DFT results

[r2SCAN-D4/SMD//B3LYP-D4] aqueous SiF₃-OSi(OH)₃ + NH₂O⁻ reaction (Si–O cleavage, SiO₂ cluster model), 3 further explicit waters, etchant at 1 mol/L, associative path (remark: this method missed its lab check): ΔG of the product complex vs. separated reactants (25 °C) = -83.6 kJ mol⁻¹
[r²SCAN] Cl on an Al site at the Σ7 (321)[1̄11] symmetric tilt grain boundary of CsCl-structured NiAl, substituting for Al 0.2 Å from the boundary plane, one solute atom per 0.92 nm² (remark: not checked against measurements; the solute relaxes over 1 Å off that site): ΔE_seg from a substitutional site in bulk NiAl (negative = attractive) = -1.33 eV
[B3LYP-D4/C-PCM] intermediate in the aqueous cleavage of the Si-B bond of SiH2(OH)-BH3⁻ (a cluster model of boron-doped silicon) by OH⁻, 3 further explicit waters, etchant at 1 mol/L, direct path with no adduct; at this point: with the bond whole (remark: continuum solvation is poor at so high a charge): Si-B bond distance (bond to the leaving group) = 2.454 Å
[DD-PBE0] +2 charged peroxide defect (self-trapped holes) in amorphous indium gallium zinc oxide (In:Ga:Zn = 1:3:2), on atoms within a few Å of an O site at the top of the valence band, originally bonded to Ga at 1.82 Å, Zn at 1.91 Å, Zn at 2.07 Å (remark: a learned potential made the glass; not checked against measurements, and a related check on crystals missed; a single hole may be bound too weakly; one site in one model): effective U of the defect = -0.92 eV
[r2SCAN+rVV10] clean TiN(100) surface, HfCl4 adsorbed on a full inhibitor layer of 3-hexyne (bound by hexyne → C6H9* + ½ H2; 2.8 per nm²), less one molecule per cell,, 1.78 nm² cell: minimum Cl(molecule)–Ti(surface) distance = 2.51 Å, minimum Hf(molecule)–N(surface) distance = 2.18 Å, height of the precursor Hf atom above the topmost heavy atom of the undisturbed layer = -2.3 Å, net Bader charge of the adsorbed molecule = -0.51 e
[harmonic transition-state theory on rev-vdW-DF2] the reaction MoO2Cl2* + Si* → MoO2Cl* + SiCl* on Mo(110) precovered with 10.7 Si per nm², 1.12 nm² cell (remark: this method missed its lab check on clean surfaces' barriers; an adsorbed state may be short-lived; the surface itself rearranges; may be too fast, as any rise to the separated fragments isn't counted): log10 of the forward rate constant in s⁻¹ at 200 °C, per site at unit coverages = 3.7, log10 of the forward rate constant in s⁻¹ at 300 °C, per site at unit coverages = 5.3, log10 of the forward rate constant in s⁻¹ at 400 °C, per site at unit coverages = 6.4
[PBEsol] single Co adatom on a single pseudomorphic layer of W on Ru(0001) (remark: the same calculation in r2SCAN+rVV10 missed its lab check on metal adatoms; functionals disagree on its spin; the added element's arrangement is assumed): energy change on adsorbing an isolated atom on the surface (negative if bound) = -5.549 eV
[LAK on r2SCAN geometries] amorphous In-Ga oxide (In:Ga = 3:1), In atom (bonded to 5 O; 3.90 Å from the defect) at an O vacancy (charge +2; the missing O was bonded to 1 In and 2 Ga; nearest metals Ga at 2.1 Å, In at 2.3 Å, Ga at 2.8 Å, In at 3.4 Å and Ga at 3.4 Å) (remark: such values missed their lab check, which had only other elements; a learned potential made the glass; includes a lasting rearrangement of the glass; the sign means little, as η is near 1): QCC C_Q for In-115 = -163 MHz
[r²SCAN] amorphous InGaZnO4 of low density (5.24 g/cm³), Zn atom (bonded to 3 O; to 4 O without the defect; 2.39 Å from the defect) at an O vacancy holding one H (charge -1; as H on metal; the missing O was bonded to 2 Ga and 1 Zn; nearest metals Ga at 1.8 Å, Ga at 1.9 Å, Zn at 2.4 Å, Zn at 3.1 Å and Zn at 3.3 Å) (remark: such values missed their lab check; a learned potential made the glass; metals trap two of the electrons, and in HSE06 such forms are almost never as stable as charge +1): nuclear quadrupole coupling constant C_Q of ⁶⁷Zn = 54.7 MHz, electric field gradient asymmetry parameter = 0.04
[r2SCAN+rVV10] hydroxylated (0001) surface of wurtzite ZnO with 5.6 bridging OH groups per nm², reaction O-H* + SiMe3(NMe2) → O-SiMe3* + HNMe2 (SiMe3(NMe2) = (dimethylamino)trimethylsilane), 1.08 nm² cell (remark: this method missed its lab check on barriers; a lower path may exist; includes a rearrangement of the surface; the polar slab has an unscreened field): reaction barrier from the adsorbed state = 1.05 eV
[HSE06+D3(BJ)//r2SCAN+rVV10] m-HfO₂(1̄11)-supported Co_4 cluster (bare support), lowest form found, unreacted with the surface (remark: the same calculation in r2SCAN+rVV10 missed its lab check; the program warned about an electronic state): energy released per atom on forming the adsorbed cluster from free gas-phase atoms (positive if exothermic) = 2.32 eV, dissociation energy into adsorbed 2-atom and 2-atom clusters = 0.78 eV
[ωB97M-V/SMD//B3LYP-D4] transition state in the aqueous cleavage of the Ge-H bond of GeH(GeH3)2-H (a cluster model of germanium) by HF2⁻, 3 further explicit waters, etchant at 1 mol/L, direct path with no adduct; at this point: Ge-F forms, Ge-H breaks and H transfer: Ge-H Wiberg bond order (bond to the leaving group) = 0.33, intrinsic atomic orbital (IAO) charge on the Ge center = 0.45 e, leaving H atom charge (IAO) = -0.25 e, Ge-F WBO (bond being formed) = 0.35
[RPBE-D3//r2SCAN+rVV10] bis(1-dimethylamino-2-methyl-2-propoxo)tin adsorbed on α-cristobalite SiO2(101) with 4.9 single silanols per nm², coverage 0.61 per nm², intact (remark: the same calculation in r2SCAN+rVV10 missed its lab check; partly dissociated, with a bond stretched by over 18%): adsorption energy, negative when adsorption is favourable = -1.38 eV
[r²SCAN] MoSi₂ (molybdenum disilicide) (I4/mmm), C11b structure, under a constant hydrostatic tension of 2 GPa, in tension along [100], other stresses relaxed, stress and strain counted from the hydrostatic state: length of the most stretched Si–Si bond at 0% tensile strain = 2.638 Å, length of the most stretched Si–Si bond at 1% tensile strain = 2.645 Å, length of the most stretched Si–Si bond at 2.5% tensile strain = 2.656 Å, length of the most stretched Si–Si bond at 5% tensile strain = 2.676 Å, length of the most stretched Si–Si bond at 7.5% tensile strain = 2.697 Å, length of the most stretched Si–Si bond at 10% tensile strain = 2.719 Å
[r²SCAN] SiC (silicon carbide) (P6₃mc), slip by 1/3[21̄1̄0] on the (0001) plane, 4H polytype, in the shuffle set, with 10×10²⁰ free holes per cm³ (remark: not checked against measurements): γus (normal and lateral relaxation) = 3946 mJ/m², normalised shear displacement at the peak of the γ-line, relaxed laterally and along the normal = 0.5
[PBEsol] AuCu3-type YSn₃ (Pm3̄m), r2SCAN structure: vF (Fermi-surface average) = 10.2 ×10⁵ m/s
[r2SCAN-D4//ωB97X-D3(BJ)] gas-phase protolysis Pt(MeCp)(CH3)3 + CH3OH → Pt(CH3O)(MeCp)(CH3)2 + CH4 (remark: the same calculation in ωB97M-V missed its lab check on activation energies): enthalpy of the singlet transition state relative to the separated reactants at 298 K = 142.0 kJ mol⁻¹
[transition-state theory on r2SCAN+rVV10] clean Si(001)-(2×1) modelled with a four-dimer supercell, reaction SiH3CH3(g) → SiH2CH3* + H* (dissociative adsorption) at the two atoms of one dimer (bare Si and bare Si), 1.18 nm² cell (remark: this method missed its lab check on barriers): log10 of the reaction rate per free site in s⁻¹ from the gas at 1 Torr and 400 °C = 3.7, log10 of the reaction rate per free site in s⁻¹ from the gas at 1 Torr and 600 °C = 3.3, log10 of the reaction rate per free site in s⁻¹ from the gas at 1 Torr and 800 °C = 3.1, log10 of the reaction rate per free site in s⁻¹ from the gas at 1 Torr and 1000 °C = 3.0, log10 k (s⁻¹) for barrier crossing from the adsorbed state, 400 °C = 10.1, log10 k (s⁻¹) for barrier crossing from the adsorbed state, 600 °C = 10.6
[r2SCAN+rVV10] AlN(101̄0) with all Al on-top sites singly occupied by NH₂ and all N on-top sites by H, band of the rock of NH2 bonded to Al (mixed with the wag of NH2 bonded to Al; the higher in wavenumber of 2 such; one mode per cell) at the reacting site after the step N-H* + HfCl4 → N-HfCl3* + HCl, 0.9 nm² cell (remark: noisy force constants; the product may have lower forms): share of the assigned vibration in the band = 46 %
[r²SCAN] Ga₂O₃ in the amorphous state, Ga atom (bonded to 5 O; 3.73 Å from the defect) at interstitial H (charge +1; as a hydroxyl; nearest metals Ga at 2.4 Å, Ga at 2.5 Å, Ga at 2.6 Å, Ga at 2.6 Å and Ga at 2.7 Å) (remark: not checked against measurements; a learned potential made the glass; without the cell's charged background, about 0.2 eV higher per unit of positive charge; with the core hole its sign may differ): Ga 1s BE shift (initial state only) vs. mean Ga BE of the defect-free film = 0.20 eV, Ga 1s BE shift (initial state only, same atom, defective minus pristine) = 0.09 eV
[binary-encounter-Bethe (BEB) theory on Hartree-Fock orbitals with an ωB97M-V threshold] gaseous Ir(EtCp)2, name: bis(ethylcyclopentadienyl)iridium (remark: not checked against measurements; Hartree-Fock's electronic state may differ from DFT's): k_ion (Maxwellian electrons, kBT = 2 eV) = 3.4e-15 m³/s, k_ion (Maxwellian electrons, kBT = 3 eV) = 1.5e-14 m³/s, k_ion (Maxwellian electrons, kBT = 5 eV) = 6.7e-14 m³/s, k_ion (Maxwellian electrons, kBT = 10 eV) = 2.9e-13 m³/s
[transition-state theory with Eckart tunneling on ωB97M-V//ωB97X-D3(BJ)] gas-phase silylation reaction MoO₂Br₂ + SiHCl₃ → MoO₂(SiCl₃)Br + HBr (remark: not checked against measurements): log10 k at 100 °C (high-pressure limit, k in cm³ molecule⁻¹ s⁻¹) = -39.1, log10 k at 200 °C (high-pressure limit, k in cm³ molecule⁻¹ s⁻¹) = -33.9, log10 k at 300 °C (high-pressure limit, k in cm³ molecule⁻¹ s⁻¹) = -30.5, log10 k at 400 °C (high-pressure limit, k in cm³ molecule⁻¹ s⁻¹) = -28.0
[r2SCAN with HSE06 band edges] trigonal yttrium oxyfluoride, W at the Y position (remark: spin-orbit coupling matters here, and is left out; less sure for a partly filled d or f shell; a charge may not be stable; the carriers may be the host's own; the host's gap may be too narrow): trap level Et − Ev (-2/-3) = 6.54 eV, trap depth Ec − Et (-2/-3) = 0.10 eV
[r²SCAN] Ag at the fcc Cu Σ5 (310)[001] symmetric tilt GB, one solute atom per 0.81 nm² (remark: only its sign was checked against measurements): ΔW_sep per solute atom (Rice-Wang), as-cleaved solute site, negative for embrittlement = 0.09 eV, change in ideal work of separation per area, solute remaining where cleavage leaves it = 0.02 J/m2
[rev-vdW-DF2] NiCl₂* -> NiCl* + Cl* on δ-Ni₂Si(100) with Ni termination, in the b < a < c setting (remark: this method missed its lab check): Ea from the adsorbed reactant = 0.22 eV, Ea,app (from the gas-phase reactant) = -3.67 eV
[HSE06//r2SCAN+rVV10] HF-covered hydroxylated α-Al₂O₃(0001) (bridging OH 15.3 nm⁻², HF 1.5 nm⁻²), reaction HF(g) → HF(surface, split or whole), 1.37 nm² cell (remark: not checked against measurements; a rebuilt layer, which a real surface needn't reach): mean ΔE_rxn from zero up to this coverage = -1.20 eV, incremental reaction energy, averaged from 0.7 per nm² up to this coverage = -1.20 eV
[r2SCAN ΔSCF on HSE06 geometries] SiO₂ on (11̄00)-oriented GaN, Si atom (bonded to 3 O at 1.59 to 1.63 Å and 1 N at 1.77 Å; 0.8 Å into the amorphous SiO2 from the interface) in a stack (remark: atoms' shifts narrowly missed their lab check; one small model of the interface; the frozen core made Si's shifts 12% too large in test molecules): Si 2p binding energy shift relative to the average inside the amorphous SiO₂ = -0.70 eV
[HSE06-D3//r2SCAN+rVV10] Cr(CO)₆ bound to hydroxylated monoclinic ZrO₂(1̄11), areal density of bridging OH 4.5/nm², coverage 0.75 per nm², intact (remark: not checked against measurements): adsorption energy, negative when adsorption is favourable = -0.82 eV
[r2SCAN+rVV10] wurtzite AlN with Zn on 16.7% of the cation sites and Hf on 16.7% of the cation sites, (0001) film at +2% biaxial strain, one quasi-random Al32Zn8Hf8N48 cell: mean Al charge state from Bader partitioning, positive for electron loss = 2.49 e, mean Zn charge state from Bader partitioning, positive for electron loss = 1.09 e, mean Hf charge state from Bader partitioning, positive for electron loss = 2.35 e, mean N charge state from Bader partitioning, positive for electron loss = -2.24 e
[HSE06] SiO₂ on Si₀.₇₅Ge₀.₂₅(110) strained to the silicon lattice, Si dangling bond (backed by three Si, a centre of the Pb family) near the interface, 0.8 Å into the Si0.75Ge0.25 from interface 2, Fermi level at the VBM of Si0.75Ge0.25, against H2 molecules (remark: one site in one model; not checked against measurements): formation energy relative to the H-passivated site (q = +1) = 1.13 eV, formation energy relative to the H-passivated site (q = 0) = 1.08 eV, formation energy relative to the H-passivated site (q = -1) = 1.94 eV
[RPBE//rev-vdW-DF2] CH₂C(O)CHC(CH₂)O adsorbed on the Rh(111) surface (remark: the same calculation in rev-vdW-DF2 missed its lab check): E_form (ref. CH₄(g), H₂O(g), H₂(g)) = 7.13 eV
[r2SCAN+rVV10] bare W(110), Ru atom (bonded to 6 C, and to 3 W of the surface) of intact adsorbed Ru(EtCp)2, coverage 0.88 per nm² (remark: partly dissociated, with a bond stretched by over 18%): shortest Ru-C bond distance = 2.17 Å, longest Ru–C bond length = 2.41 Å, shortest Ru(adsorbate)–W(surface) bond length = 2.50 Å, d_max(Ru–W) to the surface = 2.87 Å, vertical offset Δz from the highest non-H atom of the pre-adsorption surface = 2.0 Å